First-principles data

slab of Si(111) whose top-layer atoms are each capped with one Br, etch step (*Si)3SiBr + MeOH(g) → (*Si)3Si(OCH3) + HBr(g) (MeOH replacing Br), simulation cell of 1.15 nm² | r2SCAN+rVV10 | Si-O distance at the transition state (a bond that the reaction forms) 1.84 Å | Br-H distance at the transition state (a bond that the reaction forms) 1.94 Å | O-H distance at the transition state (a bond that the reaction breaks) 1.03 Å | Si-Br distance at the transition state (a bond that the reaction breaks) 2.95 Å
amorphous SiO2 terminated with free OH groups at 1.4 per nm², etch step (*O)2Si(OH)2 + H2O(g) → (*O)Si(OH)3 + *OH (H2O breaking the Si-O back bond; once the site has reacted with 1 H2O), scission of the 1.63 Å bond at the Si with starting Si-O bonds of 1.61, 1.62, 1.63 and 1.63 Å, in-plane cell area 1.45 nm² | r2SCAN+rVV10 (remark: one patch of a glass that a learned potential made; one site of one small amorphous model; the surface is metastable, as it has a lower form) | Si-O distance at the transition state (a bond that the reaction forms) 1.77 Å | O-H distance at the transition state (a bond that the reaction forms) 1.34 Å | O-H distance at the transition state (a bond that the reaction breaks) 1.09 Å | Si-O distance at the transition state (a bond that the reaction breaks) 2.12 Å | lower bound on the transition state's imaginary frequency 544 cm-1
a-Si3N4 with 4.3 NH2/nm² and 4.3 NH/nm², etch step (*N)2(*NH)SiF + H2O(g) → (*N)2SiF(OH)···*NH2 (H2O adding across the Si-N back bond (to *NH)), reacting Si with initial Si–F 1.61 Å and Si–N 1.70, 1.78 and 1.82 Å, 1.16 nm² supercell | r2SCAN+rVV10 (remark: one patch of a glass that a learned potential made; one site of one small amorphous model; the surface is metastable, as it has a lower form) | Si-O distance at the transition state (a bond that the reaction forms) 1.92 Å | N-H distance at the transition state (a bond that the reaction forms) 1.27 Å | O-H distance at the transition state (a bond that the reaction breaks) 1.24 Å | lower bound on the transition state's imaginary frequency 1213 cm-1